DFT-r2SCAN predicts that Ga4Bi2SeS (I-4m2) has a volume of 22.9 Å³/atom. optPBE-vdW predicts that AgCa₂LiCl₆ (R3) has a volume of 25.1 Å³/atom. DFT-PBEsol gives Pt₃OsY₂Si₄ (P4̄m2) (+2.4% biaxial strain in the (001) plane) a volume of 17.1 Å³/atom. SevenNet-l3i5 (machine-learned potential) gives Nb₂ScKO₆ (I4̄2m) a volume of 12.5 Å³/atom.